DFT results

compound & symmetry & case & method & result \\
\hline
TiMo3Se8 & Pmm2 & Sb substituting for Se (site 3 of 4), 1 in 16 & r2SCAN+rVV10 & D(E) averaged from about 0.4 eV below to about 0.4 eV above EF 0.498 states/eV per atom \\
Al4CuNi & P-3m1 & neutral vacancy on the Al sublattice (12-fold site), periodic cell with 24 atoms & DFT (PBEsol) & D(E) averaged from about 0.4 eV below to about 0.4 eV above EF 0.399 states/eV per atom \\
Pt3CaB & P-6m2 & - & HSE12s & D(E) averaged from about 0.4 eV below to about 0.4 eV above EF 0.143 states/eV per atom \\
Al2GaAu3 & P2_1/m & neutral Au-on-Ga antisite, periodic cell with 24 atoms & HSE06 hybrid DFT & D(E) averaged from about 0.4 eV below to about 0.4 eV above EF 0.244 states/eV per atom \\
Sc5MgSe6 & C2/m & neutral vacancy on the Se sublattice (site 2 of 2), periodic cell with 36 atoms & r2SCAN meta-GGA & D(E) averaged from about 0.4 eV below to about 0.4 eV above EF 0.561 states/eV per atom \\
H-phase AlTi2N & - & P substitutional on N, 1/8 substitution & DFT (PBEsol) & D(E) averaged from about 0.4 eV below to about 0.4 eV above EF 0.453 states/eV per atom \\
Ag2AsS3 & Cm & Te substituting for S (next to 2 Ag and 2 As), 1 in 15 & DFT (PBEsol) & D(E) averaged from about 0.4 eV below to about 0.4 eV above EF 0.315 states/eV per atom \\
Ti3Ge & I4/mmm & - & DFT (PBEsol) & D(E) averaged from about 0.4 eV below to about 0.4 eV above EF 1.145 states/eV per atom \\
BiPd5Mg & P4/mmm & neutral vacancy on the Mg sublattice, periodic cell with 28 atoms & DFT (PBEsol) & D(E) averaged from about 0.4 eV below to about 0.4 eV above EF 0.632 states/eV per atom \\
NbCrCN & P4/mmm & H substitutional on N, 1/8 substitution & DFT (PBEsol) & D(E) averaged from about 0.4 eV below to about 0.4 eV above EF 0.395 states/eV per atom; total spin magnetic moment of the cell 0.000 μ_B; largest atomic spin magnetic moment 2.140 μ_B \\
Zr5Sn3Si & P63/mcm & neutral Si-on-Sn antisite, 36-atom cell & HSE06 hybrid DFT & D(E) averaged from about 0.4 eV below to about 0.4 eV above EF 0.455 states/eV per atom \\
Au2Pd10SbAs & I4/mmm & - & HSE06 hybrid DFT & D(E) averaged from about 0.4 eV below to about 0.4 eV above EF 0.323 states/eV per atom \\